According to HSE06 on r2SCAN geometries, an O atom (bonded to 2 In, 1 Ga and 1 Zn; 3.48 Å from the defect) at an O vacancy holding one H (charge +1; as H on metal; the missing O was bonded to 3 In and 1 Ga; nearest metals Ga at 1.9 Å, In at 2.3 Å, In at 2.4 Å, In at 2.5 Å and In at 3.0 Å) in amorphous InGaZnO4 of low density (5.53 g/cm³) (remark: such values missed their lab check; a learned potential made the glass) has a ¹⁷O quadrupole coupling C_Q (eQV_zz/h) of 2.92 MHz.